Compound & Symmetry & Case & Theory & Remark & Result \\
\hline
amorphous SiO2 with 4.1 OH per nm² & - & reaction O-H* + Ti(NMe2)4 → O-Ti(NMe2)3* + HNMe2 (Ti(NMe2)4 = tetrakis(dimethylamido)titanium) at a full inhibitor layer of acetic acid (bound by AcOH + OH* → C2H3O2* + H2O; 3.4 per nm²), less one molecule per cell,, 1.45 nm² cell & optB88-vdW//r2SCAN+rVV10 & not checked against measurements; one patch of a glass that a learned potential made; the slab has a lower form & reaction energy (from the separated reactants to the adsorbed products) -1.96 eV \\
zinc-blende GaAs & F-43m & Sn on As's site, charge -1 & PBEsol & - & on-site force constant of Sn (in any direction) 11.6 eV/Å² \\
an O vacancy near the interface of amorphous Al2O3 on bixbyite In2O3(001) & - & 1.9 Å into the amorphous Al2O3 from interface 1, total charge +2, reaction: H in the O vacancy + H on a nearby anion → the vacancy + H2 & r2SCAN + transition-state theory with a kT/h prefactor & one path at one site in one model; not checked against measurements & log10 of the zero-point-corrected forward rate per second (at 125 °C) -3.7; log10 of the zero-point-corrected forward rate per second (at 400 °C) 3.3; log10 of the zero-point-corrected reverse rate per second (at 125 °C) 5.7; log10 of the zero-point-corrected reverse rate per second (at 400 °C) 8.9 \\
solid In(C9H11F6N2O)(Me)2 (C9H11F6N2O has SMILES CN(C)CCN=C(C=C([O-])C(F)(F)F)C(F)(F)F) & - & molecular solid with P21/c symmetry, 4-formula-unit primitive cell, idealized ordered version of a disordered crystal & r2SCAN-D4//rev-vdW-DF2 & the same calculation in rev-vdW-DF2 missed its lab check on differences between like compounds; melting and decomposition are ignored; this method overstates metal-organics' vapor pressures, on average over tenfold & log10 of the vapor pressure in Pa (25 °C) -0.2; log10 of the vapor pressure in Pa (50 °C) 1.1; log10 of the vapor pressure in Pa (100 °C) 3.3; log10 of the vapor pressure in Pa (150 °C) 4.9; sublimation temperature at a vapor pressure of 1 Torr 344 K \\
gaseous PdBr & - & name: palladium monobromide & ωB97X-D3(BJ) & - & zero-point energy 0.016 eV; harmonic wavenumber 263 cm-1 \\
surface reaction SiH$_3$SiH$_2$SiH$_2$_ads → SiH$_3$SiH$_2$_ads + SiH$_2$_ads at the Ni/Si-terminated (111) surface of NiSi & - & - & RPBE//rev-vdW-DF2 & the surface itself rearranges & activation barrier from the adsorbed reactant 0.59 eV \\
NbC & Fm$\bar{3}$m, No. 225 & vacancy-assisted ruthenium migration, replacing carbon, with a carbon-site vacancy as its partner & PBEsol on r2SCAN geometries & the same calculation in r2SCAN missed its lab check; the ideal crystal is unstable in this method & activation energy of diffusion at a fixed vacancy concentration 2.37 eV \\
WSi2 & I4/mmm & Co on W's site & r2SCAN & it's magnetic in only some functionals & relaxation volume (225-site supercell) -2.9 Å³; distance from the defect atom to the nearest Si atom 2.59 Å; Bader charge of the Co defect atom 0.02 e; local magnetic moment of the Co defect atom along the cell's 1.37 μB \\
reactant complex of the gas-phase oxidative addition Rh(EtCp) + SiH2Cl2 → Rh(SiH2Cl)(EtCp)Cl & - & 2S+1 = 3 & PW6B95-D3(BJ)//ωB97X-D3(BJ) & not checked against measurements & enthalpy at 298 K relative to the separated reactants -134.2 kJ/mol \\
Ir & Fm$\bar{3}$m, No. 225 & relaxed shear on the (111) plane in the [11$\bar{2}$] direction at a fixed hydrostatic pressure of −2 GPa, stress and strain measured from equilibrium at that pressure & r2SCAN & - & volume change (at 1.4% shear strain) 0.0 %; volume change (at 3.5% shear strain) 0.1 %; volume change (at 7% shear strain) 0.3 %; volume change (at 10.5% shear strain) 0.6 % \\
gaseous Zn(OAc)2 & - & name: bis(acetato)zinc & PBE0-D3(BJ)//ωB97X-D3(BJ) & not checked against measurements & vertical ionization energy 10.19 eV; adiabatic ionization energy (the cation is rearranged) 9.74 eV; adiabatic electron affinity 0.48 eV; anion vertical detachment energy 2.08 eV \\
bare (101)-oriented anatase TiO$_2$ substrate & - & ordered monolayer of the thiol C12H26S (R-SH → RS* + H*, R = dodecyl, H* on a surface anion) & optB88-vdW on rev-vdW-DF2 geometries & this kind of calculation missed its lab check; at one density or more, protons moved, so the layer isn't quite the equation's product & packing density with the lowest energy per molecule (out of 2.58, 3.45 and 5.17) 2.58 molecules/nm² \\
4H-SiC & - & mercury incorporated on the silicon sublattice (HgSi), Si(h) site, total magnetization 1 μ_B (q = -1) and 0 μ_B (q = -2) & r2SCAN + one-dimensional multiphonon theory with HSE06 coupling & from an extrapolated curve; other routes probably dominate; such values missed their lab check badly, and real capture can be far faster & direct multiphonon capture cross-section at 300 K (hole capture at charge -2) 2.1e-19 cm² \\
EtOH adsorbed on bare AlN(10-10) & - & coverage 1.08 per nm², reacted: split into C2H5O (on Al) and H (on N), 1 O-H bond opened & r2SCAN+rVV10 & not checked against measurements; other products may be lower & reactive adsorption energy from the gas (negative if exothermic) -3.30 eV \\
the gas-phase reaction Si(NMe2)4 + HF → SiF(NMe2)3 + HNMe2 & - & - & PBE0-D3(BJ) & - & magnitude of the transition state's imaginary frequency 224 cm-1; F-H distance in the transition state (breaking bond) 1.402 Å; Si-N distance in the transition state (breaking bond) 1.915 Å; N-H distance in the transition state (forming bond) 1.080 Å; Si-F distance in the transition state (forming bond) 2.260 Å \\
interstitial H in amorphous In-Zn oxide (In:Zn = 2:1) & - & mean over samples, Fermi level at the conduction band minimum, against ½H2 & HSE06 (relaxed in HSE06) & a learned potential made the glass; the activation energy is too high, to judge by measurements & lowest formation energy plus long-range migration barrier (charge +1) -0.15 eV \\